Simulation summary

MgMn₂Te₃ in P6₃/mcm by r2SCAN+rVV10 => net magnetic moment 0.00 μB/atom
NiFe₂Cl₆ in C2/c by r2SCAN+U+rVV10 => net magnetic moment 0.00 μB/atom
Na₄InO₂F₃ in R3̄m by r2SCAN => net magnetic moment 0.00 μB/atom
Cr₂InAs₃ in P2₁2₁2 by r2SCAN+rVV10 (remark: the magnetic order is undecided) => net magnetic moment 0.51 μB/atom
GeMo₂O₇ in Pnma by r2SCAN+rVV10 (remark: the magnetic order is undecided) => net magnetic moment 0.04 μB/atom
Fe3Ga2 in I4/mmm by r2SCAN => net magnetic moment 1.50 μB/atom
YZrO2N in Pna21 by r2SCAN => net magnetic moment 0.00 μB/atom
zinc-blende MnTe by r2SCAN+rVV10 => net magnetic moment 0.00 μB/atom
CoPd2Au6Zn9 in P-31m by r2SCAN => net magnetic moment 0.10 μB/atom
Be4AlO4N in P3m1 by r2SCAN => net magnetic moment 0.00 μB/atom
Ba3GaTiN4 in C2 by r2SCAN => net magnetic moment 0.00 μB/atom
NaMgIrH₆ in R3̄m by r2SCAN => net magnetic moment 0.00 μB/atom
TaPt₃ in Pm3̄m by r2SCAN => net magnetic moment 0.00 μB/atom
YGe₃N₃ in C222₁ by r2SCAN => net magnetic moment 0.00 μB/atom
AlN in R3̄m by r2SCAN => net magnetic moment 0.00 μB/atom
PtBe2B2 in Aea2 by r2SCAN => net magnetic moment 0.00 μB/atom
ZnBe₅N₄ in P3m1 by r2SCAN => net magnetic moment 0.00 μB/atom
NbMoSn₂ in I4/mmm by r2SCAN => net magnetic moment 0.00 μB/atom
TlFeO₂ in P6̄2c by r2SCAN => net magnetic moment 0.00 μB/atom
Cu₃GeO₅ in P1̄ by r2SCAN => net magnetic moment 0.03 μB/atom
SrPtSe₂ in R3̄ by r2SCAN => net magnetic moment 0.00 μB/atom
LiSr₂BiTe in P4/nmm by vdW-DF3-opt2 => net magnetic moment 0.00 μB/atom
CuPt₂ScO₆ in P1̄ by r2SCAN => net magnetic moment 0.01 μB/atom
Ca2YP in P4/nmm by r2SCAN+rVV10 => net magnetic moment 0.13 μB/atom